DFT results

gallium nitride, (B_Ga + Sn_Ga) complex, charge +1, C1 symmetry by RPBE at r2SCAN's lattice -> average B–N bond length over 3 bonds to the defect B 1.641 Å
aluminum nitride, (B_Al + N_i) complex, charge +2, Cs symmetry by HSE06 at r2SCAN's lattice -> average B–N bond length over 3 bonds to the defect B 1.459 Å, mean separation of the defect's nitrogen atom from 2 neighbouring nitrogen atoms 1.402 Å